Calculated properties

Si_2O≡Si dangling bond near the interface in Si(001)/SiO2/HfO2, 0.6 Å into the Si from interface 1, the upper (001) face of Si against SiO2, total charge 0, reaction: Si-H + HF → Si-F + H2 | HISS (remark: one path at one site in one model; not checked against measurements) | forward barrier: 0.85 eV | reverse barrier: 2.79 eV | reaction energy (final less initial state): -1.94 eV
gas-phase dissociation SiF4(py)⁻ → SiF4⁻ + pyridine, py: pyridine | ωB97M-V//ωB97X-D3(BJ) (remark: not checked against measurements) | dissociation energy at 0 K: 1.74 eV
non-crystalline Ga-Zn oxide of metal composition Ga:Zn = 1:1, O atom (neighbours Ga at 1.90 Å (which has 3 O), Zn at 1.93 Å (3 O), Zn at 2.03 Å (4 O), Zn at 2.22 Å (6 O); 2.54 Å from the defect) at an O vacancy (charge +1; the missing O was bonded to 2 Ga and 2 Zn; nearest metals Ga at 1.8 Å, Ga at 1.8 Å, Zn at 2.3 Å, Zn at 2.4 Å and Zn at 3.5 Å) | LAK on r²SCAN geometries (remark: a learned potential made the glass; this form is never the stable one in HSE06) | net s spin on the atom (in its PAW sphere): 0.009 electrons | net p spin on the atom (in its PAW sphere): 0.085 electrons
the reaction Ru(EtCp)(dmpd)* → Ru(cyclo[C(CHCH3)CHCHCHCH])(dmpd)* + H* on Ru(0001) precovered with 0.6 dmpd per nm², 1.59 nm² cell, dmpd: 2,4-dimethylpentadienyl | RPBE//rev-vdW-DF2 (remark: it binds differently on the clean surface) | energy of the transition state less that on the clean surface, both relative to the gas: 0.37 eV